{"compound": "trigonal Cu4NaS4", "space_group": "P-3m1", "method": "r2SCAN meta-GGA", "cell volume per atom [Å^3/atom]": 16.7}
{"compound": "Ga5Al2N5As2", "space_group": "Cm", "method": "PET-MAD-S 1.6 (machine-learned potential)", "cell volume per atom [Å^3/atom]": 13.7}
{"compound": "tetragonal In2Ni2Co2ZrHf", "space_group": "P-4m2", "method": "DFT-LDA", "remark": "doubtful", "cell volume per atom [Å^3/atom]": 14.4}
{"compound": "tetragonal Zn2Hg3Te5", "space_group": "I-4m2", "method": "r2SCAN meta-GGA", "cell volume per atom [Å^3/atom]": 32.6}
{"compound": "tetragonal Ti2GeO6", "space_group": "P42/mnm", "method": "r2SCAN meta-GGA", "cell volume per atom [Å^3/atom]": 10.1}
{"compound": "tetragonal Mg2Ba3", "space_group": "P4/mmm", "method": "MACE-MPA-0 (machine-learned potential)", "cell volume per atom [Å^3/atom]": 45.0}
{"compound": "tetragonal Ti2CO", "space_group": "I41/amd", "method": "MACE-MPA-0 (machine-learned potential)", "cell volume per atom [Å^3/atom]": 10.1}
{"compound": "monoclinic Pd2Cs4Te3Se", "space_group": "Pm", "method": "MACE-MPA-0 (machine-learned potential)", "cell volume per atom [Å^3/atom]": 38.1}